[r²SCAN+U] Ba2PrUO6 [I4/m]: effective mass of electrons in the (001) plane = 2.6 m0, electron effective mass me* along the c direction = 1.9 m0
[r2SCAN] RaCuSi2O6 [I4/mmm, no. 139]: formation energy from the elements = -2.67 eV per atom
[r2SCAN] VCrCo [P4/nmm]: interband contribution to ε2 at 3 eV = 29, interband contribution to ε2 at 5 eV = 8.5
[HSE06] Na2Np2VS6 [C2/m]: calculated band-gap energy = 1.44 eV